{"compound": "adsorbate-free Ta (110) facet", "system": "surface Ta atom (bonded to 10 Ta, and to O and C of the adsorbate; level with the adsorbate-free surface's top heavy atom) beside reacted acetic acid (split into C2H3O (on Ta) and OH (on Ta)), surface concentration Γ = 0.81 nm⁻²", "method": "r2SCAN on r2SCAN+rVV10 geometries", "remark": "other products may be lower", "Bader atomic charge q(Ta) in the electronic ground state [e]": 0.35, "q_Bader(Ta) with the core hole (hole charge included) [e]": -0.36}
{"compound": "distorted, bare (100) slab of cubic TaN", "system": "surface Ta atom (bonded to 5 N, and to Si of the adsorbate; 0.6 Å below the adsorbate-free surface's top heavy atom) beside reacted SiMe3(NHSiMe3) (split into C3H10NSi (on Ta) and C3H9Si (on Ta)), surface concentration Γ = 0.65 nm⁻²", "method": "r2SCAN on r2SCAN+rVV10 geometries", "remark": "the thin slab distorts; the surface is metastable, as it has a lower form; other products may be lower", "Bader atomic charge q(Ta) in the electronic ground state [e]": 1.79, "q_Bader(Ta) with the core hole (hole charge included) [e]": 1.22}